{"compound": "InGaZnO4", "space_group": "#10", "system": "O–Al defect pair (O_i–Al_Zn), Ga and Zn ordered in rows, charge 0, spin 1/2, about C1 symmetry, nucleus: Ga with 4 O at 1.82 to 1.91 Å, 3.43 Å from the atom with the most spin", "method": "PBEsol on HSE06 geometries", "remark": "this charge is never the stable one", "C_Q(⁶⁹Ga) [MHz]": -29.9, "local spin population from Voronoi analysis [electrons]": 0.002}
{"compound": "amorphous SiO2 with a surface OH density of 4.1 nm⁻²", "system": "Cl atom (bonded to Ta; Cl-Ta 2.33 Å; one of 4 alike) of intact adsorbed TaCl5, coverage 0.69 per nm²", "method": "PBEsol ΔSCF on r²SCAN+rVV10 geometries", "remark": "not checked against measurements; one small patch, and a learned potential made the glass; the surface is metastable, as it has a lower form", "ΔBE(Cl 2p3/2) vs. Cl bonded to Ta at 2.27 Å in TaCl5(g) [eV]": -1.73}